{"compound": "Nb2Co", "space_group": "I4/mcm", "method": "DFT-r2SCAN", "mass per unit volume [g/cc]": 8.80, "E_hull (compound itself excluded from the hull) [meV atom⁻¹]": -9, "cohesive energy [eV per atom]": 5.96, "density of states at the Fermi energy [per eV per atom]": 0.83}